DFT results

compound; system; functional; remark; result
CH adsorbed on Mo(111); -; r2SCAN+rVV10//rev-vdW-DF2; the same calculation in rev-vdW-DF2 missed its lab check; reaction energy of formation from gaseous CH4 and gaseous H2 0.63 eV
N_O in low-density a-InGaZnO4 (4.75 g/cm³); O site, original bond lengths 1.84 Å (Ga), 2.04 Å (In), 2.11 Å (In), Fermi energy at the CBM, relative to ½N2 and ½O2; DD-PBE0; "a learned potential made the glass; not checked against measurements, and a related check on crystals missed; one site in one model"; "ΔE_f (charge +1) 7.09 eV; ΔE_f (charge -1) 3.46 eV"
BO surface species on a NbSi2(10-12) slab with silicon termination; -; RPBE//rev-vdW-DF2; the same calculation in rev-vdW-DF2 missed its lab check; formation energy relative to BH3(g), H2O(g) and H2(g) -1.33 eV
CH2CCCH2CHC adsorbed on Ir(211); -; RPBE//rev-vdW-DF2; the same calculation in rev-vdW-DF2 missed its lab check; reaction energy of formation from gaseous CH4 and gaseous H2 6.83 eV
oxygen interstitial (O_i) in amorphous In-Zn oxide with In:Zn = 1:1; average over sites, Fermi energy at the conduction band bottom, with respect to ½O2; DD-PBE0; "a learned potential made the glass; not checked against measurements, and a related check on crystals missed"; "ΔE_f (charge 0) 0.82 eV; ΔE_f (charge -2) -0.89 eV"
cyclo-CH2CH2CH2CH2CH2CH adsorbed on Co(0001); -; optB88-vdW//rev-vdW-DF2; the same calculation in rev-vdW-DF2 missed its lab check; reaction energy of formation from gaseous CH4 and gaseous H2 4.03 eV
SiICH3 adsorbed on Cu(111); -; r2SCAN+rVV10//rev-vdW-DF2; "the same calculation in rev-vdW-DF2 missed its lab check; some starts fell apart, so it may be short-lived"; reaction energy of formation from gaseous CH4, SiH4, HI and H2 0.82 eV
interstitial molecular N2 in amorphous In-Ga-Zn-O with In:Ga:Zn of 1:4:1; cavity-adjacent position occupied in the 0 charge state by molecular N2, both N atoms uncoordinated by metal, ε_F at the CBM, chemical potential taken from N2 gas; HISS; "a learned potential made the glass; not checked against measurements; without dispersion; one site in one model"; ΔE_f (charge 0) 0.58 eV
CoH(PF2)(PF3)2 on the mixed aluminum/cobalt-terminated CoAl (110) surface; -; r2SCAN+rVV10//rev-vdW-DF2; "the same calculation in rev-vdW-DF2 missed its lab check; the program warned about an electronic state; some starts fell apart, so it may be short-lived; the slab's lower magnetic state isn't used"; formation energy referenced to solid Co and gas-phase HF, PH3 and H2 -8.83 eV
interstitial hydrogen near the SiO2/Si(110) heterointerface; 3.4 Å into the Si from interface 2, bonded to 2 Si at charge +1, bonded to 1 Si at charge -1, Fermi level at the VBM of Si, against H2 molecules; r2SCAN; "one site in one model; not checked against measurements"; ΔE_f, charge state 0 1.44 eV
CCH2CH2CH(O)CHC adsorbed on the W(110) surface; -; rev-vdW-DF2; this method missed its lab check; formation energy relative to CH4(g), H2O(g) and H2(g) 2.98 eV
Sc(cyclo[CCHCHCHCH]) adsorbed on Al/Sc-terminated Al3Sc(111) precovered with 13.8 Al per nm²; lateral cell area: 1.16 nm²; r2SCAN+rVV10//rev-vdW-DF2; "the same calculation in rev-vdW-DF2 missed its lab check on clean surfaces; the surface itself rearranges"; "E_form (ref. Sc(s), CH4(g), H2(g)) 4.97 eV; adsorption energy penalty vs. the clean surface (positive = weaker binding) 0.27 eV"
N on O's site in amorphous In-Ga-Zn oxide (In:Ga:Zn = 2:1:1); at an O site originally bonded to Zn at 1.97 Å, In at 2.16 Å, In at 2.18 Å, In at 2.26 Å, Fermi level at the conduction band minimum, against ½N2 and ½O2; r2SCAN; "a learned potential made the glass; not checked against measurements, and a related check on crystals missed; one site in one model"; "ΔE_f (charge +1) 5.89 eV; ΔE_f (charge -1) 4.26 eV"
cyclo[CH2CH2CH2CH2CH2CH]* on Si-terminated C54-TiSi2(111); -; rev-vdW-DF2; this method missed its lab check; reaction energy of formation from gaseous CH4 and gaseous H2 3.73 eV
HCO adsorbed on the Ru(0001) surface; -; optB88-vdW//rev-vdW-DF2; "the same calculation in rev-vdW-DF2 missed its lab check; some starts fell apart, so it may be short-lived"; formation energy relative to CH4(g), H2O(g) and H2(g) 1.13 eV
Ni(CO)3 on the mixed nickel/silicon-terminated NiSi (111) surface; -; optB88-vdW//rev-vdW-DF2; "the same calculation in rev-vdW-DF2 missed its lab check; some starts fell apart, so it may be short-lived"; formation energy referenced to solid Ni and gas-phase CH4, H2O and H2 4.38 eV